DFT results

| formula | case | functional | remark | segregation energy from a substitutional site in bulk Mo (negative if bound) [eV] |
|---|---|---|---|---|
| bcc Mo Σ13 (431)[$\bar{1}$11] symmetric tilt grain boundary containing Zn | substituting for Mo 1.7 Å from the boundary plane, one solute atom per 1.01 nm² | r2SCAN | this method missed its lab check | -0.19 |